First-principles data

With r2SCAN, we obtain for a neutral Rh vacancy (4-fold site) in tetragonal Rh5GaS8 (rhodium gallium sulfide) [I-4m2] (28-atom cell, μi = μi(pure element)) a formation energy of 0.13 eV.
Calculations on a neutral Nb-on-Ta antisite in cubic K4Ta3NbO12 (potassium tantalum niobium oxide) [Im-3m] (40-atom cell, μi = μi(pure element)) with HSE06 (remark: doubtful: it includes the strain energy of another functional's geometry) yield a formation energy of 0.64 eV.
Calculations on a neutral O vacancy in tetragonal Sr7Bi3O2 (strontium bismuth oxide) [I4/mmm] (24-atom cell, μi = μi(pure element)) with HSE06 (remark: doubtful: it includes the strain energy of another functional's geometry) yield a formation energy of 6.19 eV.
Calculations on a neutral Mg vacancy (site 1 of 5) in tetragonal intermetallic CaMg14Zr [P4/mmm] (32-atom cell, μi = μi(pure element)) with r2SCAN-L (remark: doubtful: it includes the strain energy of another functional's geometry) yield a formation energy of 1.10 eV.